Simulation summary

- rhombohedral AlCdInO₄(112̄0) in R3m, #160, 5.0 Å film: DFT-PBE CBM depth below vacuum 4.72 eV
- orthorhombic BaCsI₃(100) in Pnma, #62, 9.1 Å film: PBEsol+D3(BJ) CBM depth below vacuum 2.32 eV
- diamond cubic elemental silicon(111), 9.4 Å film, hydrogen-capped: DFT-r2SCAN CBM depth below vacuum 3.62 eV
- wurtzite aluminum monophosphide(101̄0), 10.1 Å film: LAK CBM depth below vacuum 3.63 eV
- orthorhombic AsGa₂In₃P₄(010) in Imm2, #44, 8.1 Å film: DFT-PBEsol CBM depth below vacuum 4.09 eV
- zinc-blende boron monophosphide(110), 6.4 Å film: HSE06@PBE CBM depth below vacuum 4.78 eV
- B1 cadmium monosulfide(001), 10.8 Å film: LAK CBM depth below vacuum 4.33 eV [lab value: CdS (P63mc): electron affinity 4.5 eV]
- rhombohedral zinc germanium dinitride(112̄0) in R3m, #160, 6.4 Å film: DFT (LDA) CBM depth below vacuum 5.23 eV